Simulation summary

Zn2Ni12P7 (P-6)
functional: DFT-r2SCAN
ρ: 7.15 g cm⁻³
decomposition energy (negative if stable): 75 meV atom⁻¹
cohesive energy: 4.34 eV per atom
electronic density of states at the Fermi level N(EF): 0.67 per eV per atom